Simulation summary

HSE06 gives a (100)-oriented surface of cesium copper gold chloride Cs2CuAuCl6 (I4/mmm, No. 139) (3.6 Å film) a calculated band gap of 1.86 eV.

r2SCAN gives neutral hydrogen at an interstitial site in barium lead osmium oxide BaPbOsO6 (P312, No. 149) (27-atom cell, from the pure elements) (remark: doubtful: it includes the strain energy of another functional's geometry) a formation energy of -1.06 eV.

HSE06 predicts that the Rh-Ni-Au-In compound RhNiAuIn (F-43m, No. 216) has a density of states within about 0.4 eV of the Fermi level of 0.270 states/eV per atom.

PET-MAD-S 1.6 (machine-learned potential) gives HfTi2TaN4 (P3m1) a formation energy of -1.76 eV per atom.